DFT results

α-cristobalite SiO2(101) with 4.9 single silanols per nm², band of the O-H stretch of weakly hydrogen-bonded OH bonded to Hf and Si (mixed with the O-H stretch of hydrogen-bonded OH bonded to Si; one mode per cell) at the reacting site after the step O-HfCl3* + Me2NNH2 → O-HfCl2(NHNMe2)* + HCl (earlier: HfCl4 binds at O-H and loses Cl as HCl), 1.6 nm² cell by DFT (PBEsol) (remark: the product may have lower forms) -> mean length of the stretching bonds 0.981 Å
H-passivated Si(100)-2×1 surface made up of H–Si–Si–H dimers, band of the C-C stretch of CH bonded to two C and Ru (mixed with the bend of CH bonded to two C and Ru; the 3rd highest in wavenumber of 3 such; 2 modes per cell) at the reacting site after the step Si-H* + Ru(EtCp)(dmpd) → Si-Ru(EtCp)* + Hdmpd (dmpd = 2,4-dimethylpentadienyl), cell area 1.2 nm² by r²SCAN+rVV10 (remark: the product may have lower forms) -> mean length of the stretching bonds 1.438 Å, Cartesian force constant between the bond's two atoms (along the bond) 26.5 eV/Å², share of the named motion in the band 47 %